Calculated properties

compound, symmetry, case, functional, result
tetragonal Ba2SnPbO6, "P4/mmm, No. 123", -, HSEsol, calculated band gap 0.0 eV
orthorhombic MnNiAs, "Pmm2, No. 25", -, MACE-MPA-0 (machine-learned potential), energy of formation -0.2 eV per atom
cubic perovskite KBiO3, "Pm-3m, No. 221", -, DFT-PBE, lowest optical phonon at the zone centre (negative if imaginary) 118.0 cm⁻¹
Ba4OBr6, P63mc, "-2.25% uniaxial strain along [0001], other dimensions held", DFT-PBE, mean distance to the nearest neighbour 2.977 Å; shortest distance from O to its first shell of neighbours 2.543 Å; longest distance from O to its first shell of neighbours 2.569 Å